hydroxylated bixbyite In2O3(111) (3.4 bridging OH/nm²) after adsorption of 1.1 HF/nm², 1.78 nm² cell by r²SCAN+rVV10 (remark: a rebuilt layer, which a real surface needn't reach; from a provisional projection) -> mean F-In ICOHP (added F bonded to 1 In) -4.40 eV, mean F-In bond order ICOBI (added F bonded to 1 In) 0.43